{"compound": "Ge dangling bond bonded to two Si atoms and one Ge atom near the interface between SiO2 and fully relaxed Si0.25Ge0.75(001)", "system": "0.9 Å into the Si0.25Ge0.75 from interface 1, total charge 0, reaction: Ge-H + H2O → Ge-OH + H2", "method": "r2SCAN", "remark": "one path at one site in one model; an end point may not be fully relaxed; the products have a lower arrangement; not checked against measurements", "energy of the final state relative to the neutral passivated site alone and H2O in the gas [eV]": 0.65}